{"compound": "KSrSb (10-10) surface", "space_group": "P6_3/mmc", "system": "5.0 Å thick layer", "method": "SCAN+rVV10", "work function [eV]": 3.33}
{"compound": "Sb2Se2Te", "space_group": "R3m", "system": "Si substituting for Te, 1 in 7", "method": "HSE12", "calculated largest energy gap near the Fermi level [eV]": 0.269, "calculated ε(lowest unoccupied) − ε(highest occupied) [eV]": 0.269}
{"compound": "Ge2Si3C5", "space_group": "Imm2", "method": "r2SCAN+rVV10", "unit-cell edge length a [Å]": 2.903, "length of lattice vector b [Å]": 2.934, "lattice constant c [Å]": 28.86, "crystallographic density D_x [g cm⁻³]": 3.912, "mean nearest-neighbour distance [Å]": 1.872, "average layer spacing d_avg [Å]": 14.43}
{"compound": "LaBiO2Se (010) surface", "space_group": "P2_1/m", "system": "8.1 Å thick layer", "method": "mTASK", "ionization energy [eV]": 4.13}